DFT results

Ni2Si (dinickel silicide) (Pnma, #62), silicon-site vacancy by PBEsol + transition-state theory with r2SCAN vibrations (remark: the same calculation in r2SCAN missed its lab check on diffusion in compounds) => log10 of the defect's own diffusion coefficient in cm²/s at 300 °C (along b) -18.8
polar orthorhombic (Pca21) ZrO2 with V on 12.5% of the cation sites and N on 6.25% of the anion sites, stress-free, one quasi-random Zr28V4O60N4 cell by HSE06 (remark: not checked against measurements; the polar phase is strongly distorted; a more distorted form of the stress-free polar phase is lower) => Hill bulk modulus 170 GPa, Hill shear modulus 73 GPa
saturated GaN(10-10) with one Ga–OH bond per topmost Ga and one N–H bond per topmost N, band of the antisymmetric Ga-N stretch of NH bonded to three Ga (mixed with the skeletal bend at NH bonded to three Ga; skeletal bend at Ga bonded to three N and O; 11 modes per cell), 1.0 nm² cell by r2SCAN+rVV10 (remark: not checked against measurements; less sure, as it couples to atoms that were held) => infrared intensity (per cell, field normal to the surface) 0.0 km/mol
interstitial O in a stack of amorphous Ta2O5 sandwiched between TiN(001) electrodes, 1.9 Å from the electrode's outer plane at interface 1, 8.6×10¹³ per cm² by PBEsol (remark: one site in one model; the defect moves or rebonds away from this site) => number of Bader electrons that the electrode gains from the defect -0.64, Bader charge of the O atom -1.19 e
the gas-phase reaction Ir(EtCp)(chd) → Ir(EtCp) + chd, chd: 1,3-cyclohexadiene by a collision-limit estimate on CCSD(T)//PBE0-D3(BJ) (remark: not checked against measurements) => log10 of an upper bound on the high-pressure rate constant in s⁻¹ (200 °C) -30.1, log10 of an upper bound on the high-pressure rate constant in s⁻¹ (300 °C) -21.1, log10 of an upper bound on the high-pressure rate constant in s⁻¹ (400 °C) -14.7
amorphous HfO2 with 6.7×10¹⁴ OH/cm², reaction O-H* + HfI4 → O-HfI3* + HI at a full inhibitor layer of trimethoxy(propyl)silane (bound by Si(nPr)(OMe)3 + H* → SiC5H13O2* + CH4O; 2.5 per nm²), less one molecule per cell,, 1.19 nm² cell, gas at 10 Pa by transition-state theory on HSE06-D3(BJ)//r2SCAN+rVV10 (remark: not checked against measurements; from a constrained structure, not a true saddle; one patch of a glass that a learned potential made; the constraint may raise the top; the true top may be higher; with estimated vibrations) => Arrhenius activation energy of the reaction from the adsorbed state (250 °C) 1.29 eV, log10 of the rate constant of the reaction from the adsorbed state in s⁻¹ (250 °C) 0.7, log10 of the reaction probability per collision (250 °C) -0.3
wurtzite AlN with Ca on 8.33% of the cation sites and Hf on 8.33% of the cation sites, stress-free, one quasi-random Al40Ca4Hf4N48 cell by r2SCAN+rVV10 => static permittivity perpendicular to c (at fixed strain) 8.72, static permittivity along c (at fixed strain) 10.94
hydrogen interstitial (H_i) in a-In-Ga-Zn-O with In:Ga:Zn = 2:3:1, 174-atom sample no. 7, Fermi level at the conduction band minimum, against ½H2 by HISS (remark: a learned potential made the glass; not checked against measurements) => formation energy at the most stable site (charge +1) -0.86 eV, formation energy at the most stable site (charge -1, counting only the hydride at -1) -0.03 eV, formation energy at the most stable site (charge -1, as a hydroxyl beside two trapped electrons) 0.12 eV
bare tungsten(110), reaction HfCp(NMe2)3 → Hf(C5H5)(NMe2)2* + NMe2* (HfCp(NMe2)3 = (cyclopentadienyl)tris(dimethylamido)hafnium) at a full inhibitor layer of hexanethiol (bound by HexSH → C6H13S* + ½ H2; 6.1 per nm²), 1.48 nm² cell by r2SCAN+rVV10 (remark: not checked against measurements; a structure isn't fully relaxed; a surface atom is drawn up, over an unknown barrier; from a constrained structure, not a true saddle) => transition-state energy (relative to the separated reactants) 10.53 eV, activation barrier (from the adsorbed state) 10.97 eV, shift of the transition-state energy by the inhibitor (inhibited less uninhibited surface, each at its best site) 13.50 eV
surface reaction RuO4_ads → RuO3_ads + O_ads on Ru(0001) with 7.9 × 10¹⁴ cm⁻² of preadsorbed CO, 1.02 nm² cell by harmonic transition-state theory on RPBE//rev-vdW-DF2 (remark: a bond is so stretched that an adsorbate may be little more than its pieces; an adsorbed state may be short-lived; it may split as it lands; a ligand has nearly left the adsorbed molecule) => log10 of the forward rate constant in s⁻¹ (200 °C) 13.0, log10 of the forward rate constant in s⁻¹ (300 °C) 13.1, log10 of the forward rate constant in s⁻¹ (400 °C) 13.1
Si3N4/Si(001), Si atom (bonded to 4 N at 1.70 to 1.78 Å; 3.1 Å from the defect's centre; 1.6 Å into the amorphous Si3N4 from the interface) at interstitial H (charge +1; 1.5 Å into the amorphous Si3N4 from the interface) in a stack by HSE06 (remark: one small model of the interface) => intrinsic-atomic-orbital (IAO) charge of Si (ground state) 1.43 e
α-cristobalite SiO2(101) with 4.9 single silanols per nm², etch step (*O)SiF3 + HF(g) → *OH + SiF4(g) (HF breaking the last Si-O back bond), 1.63 nm² cell by transition-state theory on r2SCAN+rVV10 (remark: this method missed its lab check on barriers) => log10 of the rate of crossing the barrier in s⁻¹ (from the gas at 1 Torr, per free site, 25 °C) -6.6, log10 of the rate of crossing the barrier in s⁻¹ (from the gas at 1 Torr, per free site, 250 °C) -2.9, log10 of the rate of crossing the barrier in s⁻¹ (from the gas at 1 Torr, per free site, 600 °C) -0.8, log10 of the rate constant of crossing the barrier in s⁻¹ (from the adsorbed state, 25 °C) -6.6, log10 of the rate constant of crossing the barrier in s⁻¹ (from the adsorbed state, 250 °C) 1.5, log10 of the rate constant of crossing the barrier in s⁻¹ (from the adsorbed state, 600 °C) 5.8
amorphous oxide with a metal composition of In:Ga:Zn = 3:1:2, Zn atom (bonded to 4 O at 1.95 to 2.08 Å), defect-free, quenched sample 1 by r2SCAN with semicore states (remark: such values missed their lab check; a learned potential made the glass) => quadrupole coupling C_Q of ⁶⁷Zn -18.5 MHz
polar o-Hf0.5Zr0.5O2 co-doped on the cation sublattice with Gd (3.12%) and Ta (3.12%), stress-free, one quasi-random Hf15Zr15GdTaO64 cell by HSE06 => mean static permittivity (at fixed strain) 23.2, static permittivity along the long axis a (at fixed strain) 20.0, static permittivity along b (at fixed strain) 25.2, static permittivity along the polar axis c (at fixed strain) 24.3
amorphous oxide with a metal composition of In:Ga:Zn = 2:1:1, In atom (bonded to 5 O at 2.02 to 2.22 Å), defect-free, quenched sample 4 by r2SCAN with semicore states (remark: such values missed their lab check, which had only other elements; a learned potential made the glass; the sign means little, as η is near 1) => quadrupole coupling C_Q of ¹¹⁵In -192 MHz
H-terminated Ge(110), reaction SiCl2(g) + H* → SiHCl2* (insertion in a surface bond) at a surface Ge atom, 1.36 nm² cell by r2SCAN+rVV10 => length of the new Si-Ge bond in the product 2.40 Å, length of the new Si-H bond in the product 1.48 Å
free sheet of graphene, etch step ClF3(g) → ClF2 (near the surface, with no covalent bond to it) + F (on 1 C), where the ClF2 is held as an anion (ClF3 breaking its Cl-F bond), 1.30 nm² cell by r2SCAN+rVV10 (remark: not checked against measurements) => activation barrier (from the start of the path) 0.31 eV, transition-state energy (relative to the separated reactants) -0.11 eV, reverse barrier 0.50 eV
Zr3Cu2Zn (Fd-3m, #227), r2SCAN structure by PBEsol + Boltzmann transport with a constant mean free path (remark: the same calculation in r2SCAN missed its lab check) => ordinary weak-field Hall coefficient at 295 K (negative if electron-like) -0.296 ×10⁻¹⁰ m³/C
HBr adsorbate on an ε-TaN(10-11) slab with N termination by rev-vdW-DF2 (remark: this method missed its lab check on binding energies) => harmonic free energy of adsorption at 10 Pa (200 °C) 0.21 eV, harmonic free energy of adsorption at 10 Pa (300 °C) 0.43 eV, harmonic free energy of adsorption at 10 Pa (400 °C) 0.64 eV
reaction ScCp2Cl* → ScCpCl* + (Cp)* on Al/Sc-terminated Al3Sc(111) by r2SCAN+rVV10//rev-vdW-DF2 (remark: the same calculation in rev-vdW-DF2 missed its lab check; DFT didn't follow the whole path) => activation barrier from the adsorbed reactant 0.26 eV, energy of the transition state relative to the gas-phase reactant -1.15 eV
HF adsorbed on hydroxylated MgO(111), with 13.1 bridging OH per nm², coverage 1.09 per nm², intact by r2SCAN+rVV10 (remark: at best metastable, as a reacted form is lower in r2SCAN+rVV10) => net Bader charge on the adsorbate -0.10 e, vacuum level shift on adsorption 1.24 eV
InN (indium nitride) (P6_3mc, #186), 30° basal-plane Shockley partial, Burgers vector 1/3⟨1-100⟩, line along ⟨11-20⟩, glide plane (0001), core structure: glide set, unreconstructed, dipole array with cores 17 Å apart by r2SCAN (remark: not checked against measurements; the cell has little or no gap, so it may not be converged) => shortest In-N bond (at the N core) 2.08 Å, longest In-N bond (at the N core) 2.22 Å
gaseous Mn(CO)3⁺, quintet, cation of: tricarbonylmanganese by ωB97X-D3(BJ) => zero-point energy 0.593 eV, lowest harmonic wavenumber 31 cm-1, highest harmonic wavenumber 2307 cm-1
InGaZnO4 (P2/m), interstitial F next to interstitial F, Ga and Zn ordered in rows, charge -1, spin 1/2, about Cs symmetry, nucleus: In with 6 O at 2.15 to 2.24 Å, 4.58 Å from the atom with the most spin, mean of 2 alike by r2SCAN on HSE06 geometries (remark: this charge is never the stable one; the isotropic part lacks core polarization) => isotropic ¹¹⁵In hyperfine coupling a -15.5 MHz, axial ¹¹⁵In hyperfine coupling b (A∥ = a + 2b) 1.95 MHz